Compound	Space group	Case	Method	Distance of the dopant's acceptor level from the nearer band edge [eV]
MgBeHfS₄	No. 62	Li_Be center	derived from HSE06, and from the study of a defect (r²SCAN, against HSE06's band edges)	0.44
La₆TeO₁₂	No. 148	Ca_La center	derived from HSE06, and from the study of a defect (r²SCAN, against HSE06's band edges, with one trapped carrier's self-interaction removed)	1.09
TlAgCd₂As₂Se₆	No. 121	Ge_As center	derived from HSE06, and from the study of a defect (r²SCAN+rVV10, against HSE06's band edges, with one trapped carrier's self-interaction removed)	0.55
Ta₂O₅	No. 225	Zr_Ta center	derived from HSE06, and from the study of a defect (r²SCAN, against HSE06's band edges)	1.14
MgBeSn₂P₄	No. 82	Ga_Sn center	derived from HSE06, and from the study of a defect (r²SCAN, against HSE06's band edges, with one trapped carrier's self-interaction removed)	0.16
CuGaSiSe4	I-4	As on Se's site	derived from HSE06, and from the study of a defect (r²SCAN, against HSE06's band edges)	0.64
K₂CuNbOTe₃	No. 14	Sb_Te center	derived from HSE06, and from the study of a defect (r²SCAN, against HSE06's band edges, with one trapped carrier's self-interaction removed)	0.83
RbGeON	No. 46	Ga_Ge center	derived from HSE06, and from the study of a defect (r²SCAN, against HSE06's band edges, with one trapped carrier's self-interaction removed)	1.44
CdZnAsI	No. 33	Li_Zn center	derived from HSE06, and from the study of a defect (r²SCAN+rVV10, against HSE06's band edges, with one trapped carrier's self-interaction removed)	0.64
Sr₂BiAlO₆	No. 14	Na_Sr center	derived from HSE06, and from the study of a defect (r²SCAN, against HSE06's band edges)	0.66
Cs₂Sb₂TeS₃	No. 2	Sn_Sb center	derived from HSE06, and from the study of a defect (r²SCAN+rVV10, against HSE06's band edges, with one trapped carrier's self-interaction removed)	0.95
Mg2BeTe3	Cmc21	Li on Mg's site	derived from HSE06, and from the study of a defect (r²SCAN+rVV10, against HSE06's band edges, with one trapped carrier's self-interaction removed)	0.50
Mg₆Pd₅HfBr₃₆	No. 5	Li_Mg center	derived from HSE06, and from the study of a defect (r²SCAN+rVV10, against HSE06's band edges, with one trapped carrier's self-interaction removed)	0.85
Cs₂CuNbOTe₃	No. 14	Sb_Te center	derived from HSE06, and from the study of a defect (r²SCAN, against HSE06's band edges, with one trapped carrier's self-interaction removed)	0.85
MgSn₂WO₆	No. 146	In_Sn center	derived from HSE06, and from the study of a defect (r²SCAN+rVV10, against HSE06's band edges, with one trapped carrier's self-interaction removed)	0.43
GeS₂	No. 14	Ga_Ge center	derived from HSE06, and from the study of a defect (r²SCAN+rVV10, against HSE06's band edges, with one trapped carrier's self-interaction removed)	0.98
KSr₂Y₂Ge₂O₈(AsO₄)	No. 73	Ga_Ge center	derived from HSE06, and from the study of a defect (r²SCAN, against HSE06's band edges, with one trapped carrier's self-interaction removed)	1.61
ScRhO3	P21/c	Mg on Sc's site	derived from HSE06, and from the study of a defect (r²SCAN, against HSE06's band edges, with one trapped carrier's self-interaction removed)	0.40
CsAlTe₂	No. 122	Be_Al center	derived from HSE06, and from the study of a defect (r²SCAN+rVV10, against HSE06's band edges, with one trapped carrier's self-interaction removed)	0.65
Zn₂AsBr	No. 122	Li_Zn center	derived from HSE06, and from the study of a defect (r²SCAN+rVV10, against HSE06's band edges, with one trapped carrier's self-interaction removed)	0.92
RbAlAs₂S₅	No. 1	Ge_As center	derived from HSE06, and from the study of a defect (r²SCAN, against HSE06's band edges, with one trapped carrier's self-interaction removed)	1.20
Sc₂Sn₃Cl₁₂	No. 6	In_Sn center	derived from HSE06, and from the study of a defect (r²SCAN+rVV10, against HSE06's band edges)	1.70
Sr3Y2Ge3O12	Ia-3d	Ga on Ge's site	derived from HSE06, and from the study of a defect (r²SCAN, against HSE06's band edges, with one trapped carrier's self-interaction removed)	1.60
HgBeSe₂	No. 122	Li_Be center	derived from HSE06, and from the study of a defect (r²SCAN, against HSE06's band edges)	0.09
Ca₁₂Ga₈Al₃Si₁₂AsN₃₆	No. 1	B_Si center	derived from HSE06, and from the study of a defect (r²SCAN, against HSE06's band edges)	1.80
Sc₂SeS₂	No. 71	Mg_Sc center	derived from HSE06, and from the study of a defect (r²SCAN, against HSE06's band edges, with one trapped carrier's self-interaction removed)	0.23
KTlAl₂As₄S₁₀	No. 1	Ge_As center	derived from HSE06, and from the study of a defect (r²SCAN, against HSE06's band edges, with one trapped carrier's self-interaction removed)	1.27
RaGeSi₅N₈	No. 31	B_Si center	derived from HSE06, and from the study of a defect (r²SCAN, against HSE06's band edges)	1.71
NaSc(CO₃)₂	No. 148	B_C center	derived from HSE06, and from the study of a defect (r²SCAN, against HSE06's band edges, with one trapped carrier's self-interaction removed)	1.97
LaVO₄	No. 14	Si_V center	derived from HSE06, and from the study of a defect (r²SCAN, against HSE06's band edges, with one trapped carrier's self-interaction removed)	1.51
Ca₃B₂N₄	No. 199	Na_Ca center	derived from HSE06, and from the study of a defect (r²SCAN, against HSE06's band edges, with one trapped carrier's self-interaction removed)	1.48
BaCa2O3	P-3m1	Na on Ca's site	derived from HSE06, and from the study of a defect (r²SCAN, against HSE06's band edges, with one trapped carrier's self-interaction removed)	0.82